| compound | case | method | remark | longest titanium-nitrogen bond length in the adsorbate [Å] | longest carbon-nitrogen bond length in the adsorbate [Å] | longest titanium-chlorine bond length in the adsorbate [Å] |
|---|---|---|---|---|---|---|
| Ti(N(CH3)2)2Cl2 adsorbed on Si-terminated C54-TiSi2(111) precovered with 7.3 CH3 per nm² | slab area 1.36 × 10⁻¹⁴ cm² per cell | rev-vdW-DF2 | the surface itself rearranges; the layer rearranges into a lower form than its reference; an adsorbed state may be short-lived; the layer has a lower arrangement that the search missed; may include a further rebuilding of the surface | 1.88 | 1.46 | 2.26 |